Within r2SCAN+U+rVV10, Cu3Si4CO12F2 (space group P-1, no. 2) is found to have a computed band-gap energy of 2.3 eV.
Cu2GaGe (space group P3m1, no. 156) (no spin) was studied in DFT-r2SCAN, where its ΔHf equals 0.0 eV atom⁻¹.
InAlN2 (space group P3m1, no. 156) (no spin) was studied in r2SCAN+rVV10, where its volume equals 13 Å³ per atom.
Ti2Co3RhIn2 (space group Pn-3m, no. 224) was studied in DFT-r2SCAN, where its ΔHf equals -0.4 eV atom⁻¹.
Within DFT-r2SCAN, BaCuGaP2 (space group Cccm, no. 66) is found to have a ΔHf of -0.7 eV atom⁻¹.
Within DFT-r2SCAN, AlSiTe3 (space group P-31m, no. 162) is found to have a ρ of 4.75 g/cm3 and a crystal binding energy relative to isolated atoms of 3.35 eV atom⁻¹.
Within DFT-HSE06, ZrP2O5F4 (space group P21/m, no. 11) is found to have a computed band-gap energy of 6.4 eV.
Sr3Ca3Ti2Ge4O18 (space group P1, no. 1) was studied in DFT-r2SCAN, where its volume equals 11 Å³ per atom.
Within DFT-r2SCAN, B26P3 (space group P-1) is found to have a net magnetization of 0.0 μ_B/atom.
magnesite (MgCO3) (space group R-3c) was studied in DFT-HSE06, where its computed band-gap energy equals 7.2 eV.
Mg3NiSb (space group P-3m1) was studied in r2SCAN+rVV10, where its ΔHf equals -0.2 eV atom⁻¹.
NH4CrCl3 (space group Cc, no. 9) was studied in r2SCAN+rVV10, where its site magnetic moment (max.) equals 3.41 Bohr magnetons, its Js equals 0.00 T and its E(lowest non-FM order) − E(FM) equals -23.8 meV per magnetic atom.